Computed values

Calculations on a vanadium substitutional on hafnium in orthorhombic HfTe<sub>5</sub> (hafnium pentatelluride) in No. 63 (substituted fraction x = 1/6) with rVV10 yield a theoretical occupied-unoccupied gap of 0.000 eV.
With TM, we obtain for tetragonal ordered HgSe<sub>0.4</sub>Te<sub>0.6</sub> in No. 119 (remark: doubtful: it includes the strain energy of another functional's geometry) a heat of formation of -0.08 eV/atom.
With DFT (LDA), we obtain for a molybdenum substitutional on titanium (Mo<sub>Ti</sub>) in rhombohedral Ti<sub>2</sub>CGe in No. 166 (substituted fraction x = 1/14) a N(E) within ~0.4 eV of E<sub>F</sub> of 0.564 states/eV per atom.
With DFT-r2SCAN, we obtain for the (110) surface of InGaAs2 in I-42d (6.2 Å film) an electron affinity (EA) of 4.50 eV.
Calculations on orthorhombic BiY<sub>6</sub>Sb<sub>2</sub>O<sub>6</sub> in No. 69 with DFT-PBEsol (remark: doubtful: it relaxed to a cell whose proportions differ from the given one's by over 8%) yield a heat of formation of -2.81 eV/atom.
With DFT-PBEsol, we obtain for orthorhombic Cd<sub>2</sub>Mg<sub>2</sub>Cs<sub>4</sub>Sb<sub>3</sub>As in No. 42 a mean atomic volume of 34.1 Å3/atom.
Calculations on monoclinic BeP<sub>2</sub> (beryllium diphosphide) in No. 15 with DFT-HSE06 (remark: doubtful: it includes the strain energy of another functional's geometry) yield a heat of formation of -0.40 eV/atom.
Calculations on a (110) slab of half-Heusler RhHfAs (12.7-Å-thick slab) with r2SCAN+SOC yield an electron affinity (EA) of 3.85 eV.
With SevenNet-l3i5 (machine-learned potential), we obtain for the (100) surface of ThCr2Si2-type ErFe2Ge2 in I4/mmm (3.9 Å film) a surface formation energy of 1.36 J/m².
With DFT-r2SCAN, we obtain for the (11-20) surface of HgZn3S3Se in R3m (7.8 Å film) an E<sub>vac</sub> − E<sub>VBM</sub> of 6.12 eV.
With DFT-PBEsol, we obtain for monoclinic Ni<sub>5</sub>Pd<sub>2</sub>Co<sub>2</sub> in No. 12 a N(E) within ~0.4 eV of E<sub>F</sub> of 1.236 states/eV per atom, a spin polarisation in the vicinity of the Fermi level of -66.58 %, a Voigt–Reuss–Hill shear modulus of 98.48 GPa, a Young's modulus (Voigt–Reuss–Hill average) of 257.3 GPa, a largest atomic spin magnetic moment of 1.858 μB and a VRH Poisson's ratio of 0.306.
Calculations on cubic Ag<sub>2</sub>YLa in No. 225 with DFT-r2SCAN yield a heat of formation of -0.28 eV/atom.
With DFT-r2SCAN, we obtain for a neutral silicon monovacancy (V<sub>Si</sub>) (site 1 of 3) in tetragonal Si<sub>6</sub>C<sub>5</sub>Ge in No. 115 (48-atom supercell, elemental reference states) (remark: doubtful: it includes the strain energy of another functional's geometry) an E<sub>form</sub> of -2.43 eV.
Calculations on orthorhombic Ni<sub>2</sub>ZrHfGe<sub>2</sub> in No. 31 with PET-OMat-S (machine-learned potential) yield a bulk modulus K of 150 GPa.
Calculations on a (100) slab of tetragonal SnPt<sub>2</sub>Y<sub>2</sub> in No. 127 (3.8-Å-thick slab) with DFT-HSE06 yield a theoretical band gap E<sub>g</sub> of 0.00 eV.
Calculations on a (110) slab of monoclinic In<sub>3</sub>Cu in No. 11 (3.5-Å-thick slab) with DFT (LDA) yield a N(E) within ~0.2 eV of E<sub>F</sub> of 0.468 states/eV per atom.
Calculations on a neutral tantalum monovacancy (V<sub>Ta</sub>) in tetragonal NiRh<sub>2</sub>Ta in No. 139 (32-atom supercell, elemental reference states) with SevenNet-0 (machine-learned potential) yield an E<sub>form</sub> of 2.93 eV.
Calculations on Pb substituting for Ga in Ti3Ga2O in P4132 (1 in 8) with DFT-PBEsol yield a ΔE<sub>sub</sub> of 2.16 eV.
Calculations on a (110) slab of monoclinic SnAuPd<sub>4</sub> in No. 12 (14.2-Å-thick slab) with DFT-HSE06 yield a theoretical band gap E<sub>g</sub> of 0.00 eV.
Calculations on a (11-20) slab of rhombohedral AuBa<sub>2</sub>P in No. 160 (9.1-Å-thick slab) with BEEF-vdW (remark: doubtful: it includes the strain energy of another functional's geometry) yield a surface formation energy of 0.51 J/m².
With r2SCAN+D3(BJ), we obtain for a neutral selenium monovacancy (V<sub>Se</sub>) (site 5 of 5) in trigonal Pt<sub>2</sub>TaSSe<sub>5</sub> in No. 156 (supercell of 36 atoms) an avg. 1NN radial relaxation around the defect (+ outward, − inward) of 0.025 Å and a displacement d<sub>max</sub> of the most displaced host atom of 0.077 Å.
Calculations on a (10-10) slab of hexagonal InAg in No. 191 (18.1-Å-thick slab) with OFR2 (remark: doubtful: it includes the strain energy of another functional's geometry) yield a surface formation energy of 0.58 J/m².
Calculations on a silicon substitutional on carbon (Si<sub>C</sub>) (next to 2 W) in orthorhombic WYC<sub>2</sub> in No. 62 (substituted fraction x = 1/16) with DFT-r2SCAN yield a ΔE<sub>sub</sub> of 2.38 eV.
Calculations on Ti3Nb2MoSi2 in C2 with PET-MAD-S 1.6 (machine-learned potential) yield a Voigt–Reuss–Hill shear modulus of 75.38 GPa, a Young's modulus (Voigt–Reuss–Hill average) of 193.2 GPa, a maximum phonon frequency at Γ (simulation cell) of 307.1 cm^-1, a Nb<sub>5</sub>MoSi<sub>2</sub>–Ti<sub>5</sub>MoSi<sub>2</sub> mixing energy (P-4m2 endmembers as reference) of -31.22 meV/atom, a VRH Poisson's ratio of 0.281 and an aggregate compressional wave velocity V<sub>P</sub> of 6.200 km/s.
Calculations on a vanadium substitutional on niobium in tetragonal Nb<sub>4</sub>BSi in No. 124 (substituted fraction x = 1/16) with DFT-PBEsol (remark: doubtful: the cells may differ in a second way, such as a distortion that only some of them made, so their differences needn't come from the stated change) yield a N(E) within ~0.4 eV of E<sub>F</sub> of 0.527 states/eV per atom.
With DFT (LDA), we obtain for a (010) slab of monoclinic Pb<sub>3</sub>S<sub>2</sub>Te in No. 15 (13.0-Å-thick slab) an electron affinity (EA) of 4.11 eV.
With DFT (LDA), we obtain for a (10-10) slab of hexagonal AlTaTi in No. 194 (15.8-Å-thick slab) a work function φ of 3.73 eV.
Calculations on a (010) film of Sc6Au5Ag (about 7 Å thick ({110} on the underlying cubic axes), with Cu for the outermost Au) with DFT-PBEsol (remark: doubtful) yield a N(E) within ~0.2 eV of E<sub>F</sub> of 1.016 states/eV per atom.
With DFT-r2SCAN, we obtain for a manganese substitutional on cobalt (Mn<sub>Co</sub>) (site 1 of 3) in hexagonal Co<sub>7</sub>B<sub>3</sub> in No. 186 (substituted fraction x = 1/28) a N(E) within ~0.4 eV of E<sub>F</sub> of 0.634 states/eV per atom, a spin polarisation in the vicinity of the Fermi level of -51.07 %, a total magnetization of the cell of 39.23 μB and a largest atomic spin magnetic moment of 2.908 μB.
Calculations on a bismuth substitutional on tantalum (Bi<sub>Ta</sub>) in 3R-tantalum(IV) selenide (with 11.1% bismuth) with rVV10 yield a N(E) within ~0.4 eV of E<sub>F</sub> of 0.591 states/eV per atom.
With DFT-PBEsol, we obtain for Sc3RuCo2Sn3 in P-62m a bulk modulus K of 127 GPa.
Calculations on orthorhombic CuAuBa<sub>2</sub> in No. 38 with DFT-PBEsol yield a N(E) within ~0.2 eV of E<sub>F</sub> of 0.724 states/eV per atom and an average electron speed at the Fermi level of 4.234 10⁵ m/s.